Simulation summary

Within MACE-MPA-0 (machine-learned potential), a (110)-oriented Ta5Ru3 surface (P4/mmm, tetragonal) (thickness t = 11.2 Å) is found to have a surface energy of 2.30 J/m2.
Within WC, the (110) surface of Rb2Ni3S4 (Fmmm) (5.0 Å film) (remark: doubtful: it includes the strain energy of another functional's geometry) is found to have a surface energy of 0.87 J/m2.
Within MACE-MPA-0 (machine-learned potential), a (100)-oriented BaFeSi3 surface (I4mm, tetragonal) (thickness t = 6.4 Å) is found to have a surface energy of 0.86 J/m2.
a (010)-oriented ScHf5C6 surface (C2/m, monoclinic) (thickness t = 9.8 Å) was studied in HSE06 (remark: doubtful: it includes the strain energy of another functional's geometry), where its surface energy equals 3.74 J/m2.
a (010)-oriented Sr2Bi2O2Te3 surface (C2/m, monoclinic) (thickness t = 4.2 Å) was studied in MACE-MPA-0 (machine-learned potential), where its surface energy equals 0.35 J/m2.
Within HSE06, a (110)-oriented NiAu3 surface (P4/mmm, tetragonal) (thickness t = 10.2 Å) (remark: doubtful: it includes the strain energy of another functional's geometry) is found to have a surface energy of 1.18 J/m2.
a (0001)-oriented VRu3 surface (P63/mmc, hexagonal) (thickness t = 4.2 Å) was studied in mBEEF (remark: doubtful: it includes the strain energy of another functional's geometry), where its surface energy equals 2.25 J/m2.
Within r2SCAN, a (110)-oriented pyrite-type ZnO2 surface (thickness t = 6.9 Å) is found to have a surface energy of 1.44 J/m2.
Within PBEsol, a (010)-oriented Ca3Zn2Ge4 surface (C2/m, monoclinic) (thickness t = 6.3 Å) is found to have a surface energy of 0.96 J/m2.
Within PBEsol, a (100)-oriented Sr4Sb2O surface (I4mm, tetragonal) (thickness t = 4.9 Å) is found to have a surface energy of 0.60 J/m2.
Within r2SCAN, a (10-10)-oriented MoIr3 surface (P63/mmc, hexagonal) (thickness t = 4.7 Å) is found to have a surface energy of 2.98 J/m2.
Within PBEsol, a (11-20)-oriented Hf2NiCu3Ga2 surface (P3m1, trigonal) (thickness t = 8.2 Å) is found to have a surface energy of 2.05 J/m2.